Task: estimate the PBEsol ΔSCF on r2SCAN+rVV10 geometries result for a surface Co atom (bonded to 7 Si, and to I of the adsorbate; 0.5 Å below the adsorbate-free surface's top heavy atom; one of 2 alike) beside intact adsorbed HfI4 on clean Si-Co-Si trilayer-terminated CoSi2(111) (at a coverage of 0.91/nm²) (remark: its lab check passed, but had no case like this; its calibration, in a metal, may not carry over; at best metastable, as a reacted form is lower).
Answer: Co 2p3/2 BE (vs. EF, one-point calibration to experiment) 778.36 eV

Task: estimate the HSE06 on r2SCAN geometries result for an O atom (bonded to 2 In and 1 Ga; 3.12 Å from the defect) at an O vacancy (charge +2; the missing O was bonded to 2 In and 1 Ga; nearest metals Ga at 1.8 Å, In at 2.0 Å, In at 2.5 Å, In at 3.4 Å and Zn at 3.5 Å) in amorphous In-Ga-Zn-O (In:Ga:Zn = 3:1:1) (remark: such values missed their lab check; a learned potential made the glass; includes a lasting rearrangement of the glass).
Answer: ¹⁷O quadrupolar coupling constant C_Q 6.33 MHz

Q: What does rev-vdW-DF2 with HSE06 band edges give for a Pb dopant on a Ta site in anosovite-type tantalum(V) nitride (8f Wyckoff site, 6 N neighbours at a mean 2.09 Å, elemental reservoirs) (remark: not checked against measurements)?
A: The formation energy for EF in the middle of the band gap is 7.49 eV and the energetically most favorable charge state, Fermi level halfway between VBM and CBM is -1 e.

Task: estimate the r2SCAN on HSE06 geometries result for a Cr dopant on a Zr site in monoclinic zirconia (space group P21/c, No. 14) (charge -1, spin 3/2, about C1 symmetry, nucleus: O with 1 Cr at 1.94 Å and 2 Zr at 2.05 to 2.07 Å, 1.94 Å from the atom with the most spin).
Answer: oxygen-17 quadrupole coupling constant (QCC) -1.93 MHz and Voronoi atomic spin population ρ 0.013 electrons